Calculated properties

Na2IrF6 (sodium hexafluoroiridate(IV)) (space group P-31m), +1% equibiaxial strain in (0001)
functional: mBEEF
max. atomic spin moment ms: 0.769 μ_B

HfGeSeTe3 (space group Cmc21)
functional: r2SCAN+D3(BJ)
mean atomic volume: 28.8 Å^3/atom

CuBaSi2 (space group Cmcm)
functional: PBEsol
ΔEf: -0.33 eV/atom

Pt2Ta3ZrGe4 (space group P1)
functional: r2SCAN
D(E) averaged from about 0.4 eV below to about 0.4 eV above EF: 0.349 states/eV per atom

Mn2Sb3 (space group R-3c)
functional: PBEsol+DMFT
maximum PM-phase persistent d-shell moment: 1.638 μ_B
instantaneous d-shell moment (maximum over sites): 2.467 μ_B
quasiparticle mass renormalization: 3.472

Ga3In2P4Sb (space group Cm), under uniaxial strain of -2.4% in the [010] direction
functional: r2SCAN
conduction-band effective mass: 0.09 m_e

In2Ga2As3Sb (space group P3m1)
functional: HSE06
bulk modulus B0: 59 GPa

Hf2PdNiSi4 (space group Pm)
functional: optB88-vdW
D(E) averaged from about 0.2 eV below to about 0.2 eV above EF: 0.514 states/eV per atom

PdNa2F3Cl (space group Amm2)
functional: TASK
conduction-band effective mass: 1.38 m_e

PbCo5 (space group Cmmm), ferromagnetic
functional: PBEsol+SOC
net magnetization: 1.09 μB/atom

NiMo2 (space group I4/mcm), +1.6% equibiaxial strain in (001)
functional: SOGGA
D(E) averaged from about 0.2 eV below to about 0.2 eV above EF: 1.068 states/eV per atom
strain-induced change in total energy: 9.049 meV per atom
mean in-plane normal stress in the tension-positive convention: 6.778 GPa

NbAu2Co (space group P4/mmm), on the lattice of NbIr2Co
functional: HSE06
D(E) averaged from about 0.2 eV below to about 0.2 eV above EF: 0.587 states/eV per atom
DOS spin polarization near EF: 34.87 %
max. atomic spin moment ms: 2.203 μ_B